r2SCAN gives an O atom (bonded to 3 Ga; 3.37 Å from the defect) at interstitial H (charge -1; as a hydroxyl; nearest metals Ga at 2.5 Å, In at 2.7 Å, Ga at 2.7 Å, Ga at 2.9 Å and Ga at 2.9 Å) in amorphous oxide of In and Ga in the atomic ratio 1:5 (remark: such values missed their lab check; a learned potential made the glass; metals trap two of the electrons, and in HSE06 such forms are almost never as stable as charge +1) a ¹⁷O C_Q of 6.31 MHz and a η (EFG) of 0.30.

LAK on r2SCAN geometries gives an O atom (bonded to 4 Zn; 3.52 Å from the defect) at an O vacancy (charge +2; the missing O was bonded to 1 In, 1 Ga and 2 Zn; nearest metals Zn at 2.2 Å, Ga at 2.3 Å, Zn at 2.4 Å, In at 2.6 Å and Zn at 3.4 Å) in a-In–Ga–Zn–O with cation ratio In:Ga:Zn = 2:1:3 (remark: such values missed their lab check; a learned potential made the glass) a ¹⁷O C_Q of -2.59 MHz.

LAK on r2SCAN geometries gives an O atom (bonded to 2 Ga and 1 Zn; 2.27 Å from the defect) at an O vacancy holding one H (charge +1; as H on metal; the missing O was bonded to 3 Ga; nearest metals Ga at 1.8 Å, Ga at 1.8 Å, Ga at 2.0 Å, Zn at 2.9 Å and Ga at 3.0 Å) in amorphous oxide of Ga and Zn in the atomic ratio 5:1 (remark: such values missed their lab check; a learned potential made the glass) a ¹⁷O C_Q of 4.57 MHz.

r2SCAN with semicore states predicts that an O atom (bonded to 1 Ga and 2 Zn at 1.81 to 1.91 Å) in amorphous oxide of Ga and Zn in the atomic ratio 1:1 (defect-free, melt-quenched sample 6) (remark: such values missed their lab check; a learned potential made the glass; the sign means little, as η is near 1) has a ¹⁷O C_Q of 4.70 MHz.